Calculated properties

Calculations on C diffusion along the Σ7 (21-30)[0001] symmetric tilt grain boundary in hcp Ru with RPBE (remark: the same calculation in r2SCAN missed its lab check) yield a relative energy of substitutional C, referenced to the most stable C state there of 0.77 eV and an energy penalty for interstitial occupancy by C relative to its most stable state there of 0.00 eV.
With PBEsol, we obtain for C diffusion along the Σ17 (410)[001] symmetric tilt grain boundary in fcc Ag (remark: the same calculation in r2SCAN missed its lab check) a relative energy of substitutional C, referenced to the most stable C state there of 0.64 eV and an energy penalty for interstitial occupancy by C relative to its most stable state there of 0.00 eV.
Calculations on C diffusion along the coincidence interface of Mo(110) with TiN(001) (12:10 heterointerface supercell, azimuthal angle 26.2°, misfit strain of -1.9% and -4.1% accommodated in TiN) with RPBE (remark: the same calculation in r2SCAN missed its lab check; an idealized interface) yield a relative energy of substitutional C, referenced to the most stable C state there of 1.45 eV and an energy penalty for interstitial occupancy by C relative to its most stable state there of 0.00 eV.
With RPBE, we obtain for C diffusion along the coincidence interface of Rh(111) with TiN(001) (16:11 heterointerface supercell, azimuthal angle 4.3°, misfit strain of 2.4% and -0.8% accommodated in TiN) (remark: the same calculation in r2SCAN missed its lab check; an idealized interface) a relative energy of substitutional C, referenced to the most stable C state there of 1.12 eV and an energy penalty for interstitial occupancy by C relative to its most stable state there of 0.00 eV.
With PBEsol, we obtain for C diffusion along the Σ19 (116)[1-10] symmetric tilt grain boundary in bcc Mo (remark: the same calculation in r2SCAN missed its lab check) a relative energy of substitutional C, referenced to the most stable C state there of 1.23 eV and an energy penalty for interstitial occupancy by C relative to its most stable state there of 0.00 eV.